First-principles data

non-crystalline Ge₇Sb₂₂Se₇₁ was studied in r²SCAN with HSE06's shift (remark: a learned potential made the glass; this method failed a lab check: Tauc gap, between like materials), where its theoretical optical band gap (Tauc) equals 1.46 eV.
Within r²SCAN with HSE06's shift, amorphous boron zinc barium oxide (Zn/(B+Zn+Ba) = 0.19, Ba/(B+Zn+Ba) = 0.15) (remark: a learned potential made the glass) is found to have a theoretical optical band gap (Tauc) of 5.70 eV and a real part of the refractive index at 633 nm of 1.647.